Within r2SCAN+rVV10, TiHf2O6 (space group P21/c) is found to have an enthalpy of formation of -3.68 eV/atom.
Within r2SCAN, Nb5Ga13 (space group Cmmm) is found to have an enthalpy of formation of -0.36 eV/atom.
Within PBE0, Al8CoBe8Si7N24 (space group P1) is found to have an enthalpy of formation of -1.22 eV/atom.
Within r2SCAN, Y3C5 (space group P4/mmm) is found to have an enthalpy of formation of -0.36 eV/atom.
Ga2Rh2Ac (space group P4/nmm) was studied in r2SCAN, where its enthalpy of formation equals -0.85 eV/atom.
Cr2P5O16 (space group P2/c) was studied in r2SCAN, where its enthalpy of formation equals -2.31 eV/atom.
Within r2SCAN+rVV10, HgGeSe (space group P21/m) is found to have an enthalpy of formation of -0.10 eV/atom.
ullmannite-type IrSbSe was studied in r2SCAN, where its enthalpy of formation equals -0.54 eV/atom.